First-principles data

crystal	space group	functional	result
TiGeSe	P4/nmm	r2SCAN	average QTAIM charge of Ti 1.51 e; average QTAIM charge of Ge -0.51 e; average QTAIM charge of Se -1.00 e
ZnCuLaAs2	P3m1	r2SCAN	average QTAIM charge of La 1.62 e; average QTAIM charge of Cu 0.17 e; average QTAIM charge of Zn 0.56 e; average QTAIM charge of As -1.18 e
AlCuPd2	P4/mmm	r2SCAN	average QTAIM charge of Pd -0.95 e; average QTAIM charge of Cu 0.09 e; average QTAIM charge of Al 1.82 e
Na3Sc2PaTe6	C2/m	r2SCAN+rVV10	average QTAIM charge of Na 0.85 e; average QTAIM charge of Sc 1.66 e; average QTAIM charge of Pa 1.85 e; average QTAIM charge of Te -1.29 e
La8Ga2Al	C2/m	r2SCAN	average QTAIM charge of La 0.62 e; average QTAIM charge of Ga -1.70 e; average QTAIM charge of Al -1.58 e
RuLiAs	P4/nmm	r2SCAN	average QTAIM charge of Li 0.88 e; average QTAIM charge of Ru -0.29 e; average QTAIM charge of As -0.58 e
N2H8S2O5	Pnma	r2SCAN+rVV10	average QTAIM charge of N -1.14 e; average QTAIM charge of H 0.50 e; average QTAIM charge of S 2.58 e; average QTAIM charge of O -1.38 e
Ag6SiF12	R-3	r2SCAN	average QTAIM charge of Ag 0.98 e; average QTAIM charge of Si 3.41 e; average QTAIM charge of F -0.77 e